First-principles data

HSE06 gives ClLaO3Se in No. 11 a formation energy per atom of -2.11 eV atom⁻¹. PBEsol gives AgORb5STe in No. 99 a static dielectric constant of 8.9. PET-OMat-S (machine-learned potential) predicts that HfNiSi4 in No. 166 has a lowest zone-centre optic mode frequency (negative when imaginary) of 111.3 1/cm. r²SCAN+D3(BJ) predicts that Nb3Se2Ta in No. 99 ((001) in-plane biaxial strain of +3%, no out-of-plane cell relaxation) has a density of states within about 0.2 eV of the Fermi energy of 0.554 states/eV per atom, an energy difference ΔE with respect to the unstrained lattice of 37.24 meV per atom and a mean in-plane normal stress in the tension-positive convention of 9.950 GPa.